Computed values

| Crystal | System | Method | Remark | Reaction energy from the separated reactants to the adsorbed products [eV] |
|---|---|---|---|---|
| amorphous HfO$_2$ with 6.7×10¹⁴ OH/cm² | reaction Hf(NMe2)4 → HfC8H24N4(H)* (in which the surface's O-H bond parts, with what it took from the surface in brackets; Hf(NMe2)4 = tetrakis(dimethylamido)hafnium) at a full inhibitor layer of dichlorodimethylsilane (bound by SiMe2Cl2 + H* → SiC2H6Cl* + HCl; 3.3 per nm²), less one molecule per cell,, lateral cell area: 1.19 nm² | HSE06-D3(BJ)//r²SCAN+rVV10 | not checked against measurements; a product has no bond to the surface, and might desorb; one patch of a glass that a learned potential made | -0.61 |